Simulation summary

[transition-state theory on r²SCAN+rVV10 (no better than guessing on published processes)] uncovered Mo(110) vs. NH2/NH-terminated amorphous Si3N4 (4.3 and 4.3 per nm² respectively), initial uptake of MoOF4 after the inhibitor bis(dimethylamino)dimethylsilane (100 Pa; a layer with a one-molecule gap in each cell wherever it stays), partial pressure of the precursor: 10 Pa (remark: this method missed its lab check on sticking probabilities; first steps on ideal surfaces, not a film's selectivity; one patch of a glass that a learned potential made; the slab has a lower form; this approach missed its lab check on selectivity; uptake on Mo(110) is rough): log10 of the uptake rate on Mo(110) over that on Si3N4 (250 °C) = 0.0, log10 of the uptake rate on Mo(110) over that on Si3N4 (400 °C) = 0.0, log10 of the uptake rate on Mo(110) over that on Si3N4 (550 °C) = 0.1